DFT results

| formula | symmetry | case | theory | root mean square deviation (RMSD) of atomic positions from the lattice sites [Å] | greatest principal strain in any simulation cell with respect to the perfect crystal of equal volume, uncertain by ≤2 points [%] |
|---|---|---|---|---|---|
| ruthenium | P63/mmc | Ar randomly substituted for Ru, 3.1 per 100 lattice sites | GGA-PBEsol | 0.09 | 0.2 |
| nickel monosilicide | Pnma | V randomly substituted for Ni, 3.1 per 100 lattice sites, or 6% of the Ni sites, begun with parallel moments | GGA-PBEsol | 0.08 | 2.2 |
| cobalt monosilicide | P213 | B randomly substituted for Si, 12.0 per 100 lattice sites, or 24% of the Si sites, begun with parallel moments | GGA-PBEsol | 0.14 | 0.5 |